Within HSE06 hybrid DFT, the (100) surface of Hg3Zn2Te5 (space group Imm2) (6.7 Å film) is found to have a conduction band minimum below the vacuum level of 3.69 eV. Within r2SCAN meta-GGA, tetragonal PdIn4(101) (space group P4/nbm, No. 125) (t_film = 6.4 Å) (remark: doubtful: it includes the strain energy of another functional's geometry) is found to have a surface formation energy of 0.62 J m⁻². A tungsten-for-yttrium substitution (W_Y) (site 2 of 2) in hexagonal YInO3 (yttrium indate) (space group P63cm, No. 185) (substituted fraction x = 1/6) was studied in optB88-vdW (remark: doubtful: the moment doesn't fit the electron count, so bands are partly filled on this k-mesh), where its cell spin magnetic moment equals 1.691 Bohr magnetons and its highest spin magnetic moment among all atomic sites equals 1.507 Bohr magnetons. tetragonal Ba2La4Sb3O2(101) (space group I4/mmm, No. 139) (t_film = 9.7 Å) was studied in r2SCAN meta-GGA, where its work function φ equals 2.45 eV.